Calculations on HgZn4S4Te in R3m with DFT-PBEsol yield an average volume per atom of 22.0 Å^3/atom.